DFT results

clean Ge(100)-p(2×2) surface with asymmetric dimers, surface Ge atom (bonded to 3 Ge, and to F of the adsorbate; 0.6 Å below the adsorbate-free surface's top heavy atom) beside reacted SF4 (split into F2S (on Ge) and 2 × F (on Ge)), coverage 0.78 per nm² by r2SCAN ΔSCF on r2SCAN+rVV10 geometries (remark: its lab check passed, but had no case like this; a 3p hole stands in for the 3d one; other products may be lower) -> Ge 3d5/2 core ionization energy (relative to the vacuum level of the surface with no adsorbate, calibrated using one experimental peak) 34.56 eV, Ge 3d5/2 CLS relative to the substrate component 0.77 eV, initial-state contribution to the Ge 3d5/2 core-level shift relative to the substrate peak 0.50 eV, final-state contribution to the Ge 3d5/2 core-level shift relative to the substrate peak 0.27 eV